Calculations on the gas-phase reaction NbCl5 + H2 → NbHCl4 + HCl with ωB97M(2)//PBE0-D3(BJ) (remark: not checked against measurements) yield a reaction enthalpy at 298 K of 95.5 kJ mol⁻¹.